Simulation summary

[PBEsol] CaAuGa6 in P4/mmm, Cu incorporated on the Au sublattice (Cu(Au)), substituted fraction x = 1/4: density of states within about 0.4 eV of the Fermi level = 0.280 states/eV per atom
[r2SCAN+SOC] Ga7P2AsSb4 in R3m, neutral P interstitial (P(i)), 42-atom cell, chemical potentials of the pure elements (remark: doubtful: it includes the strain energy of another functional's geometry): formation energy = 2.0 eV
[PET-OMat-S (machine-learned potential)] ordered HgS0.75Te0.25 in Pmn21: volume = 29 Å³/atom
[PBEsol] V2Ni3 in Cmcm, (001)-oriented surface, 8.2-Å-thick slab: work function = 4.9 eV
[r2SCAN] ordered Cd0.4Zn0.6Se0.4Te0.6 in Cm, P incorporated on the Se sublattice (P(Se)) (next to 2 Cd and 2 Zn), substituted fraction x = 1/6: lattice constant a = 14.27 Å, lattice constant b = 4.306 Å, lattice constant c = 10.53 Å, mean distance from the doped site to its 4 nearest neighbours = 2.405 Å, change in volume per atom = -0.994 %
[HSE06] Hf4Fe in I4/m, (100)-oriented surface, 7.7-Å-thick slab: net magnetic moment = 0.2 μB/atom
[WC] ordered Sn0.375Si0.625 in I-42m: calculated widest gap near the Fermi level = 0.484 eV, calculated gap between filled and empty levels = 0.484 eV
[PBEsol] CdBiS2Cl in C2/m: bulk modulus = 45 GPa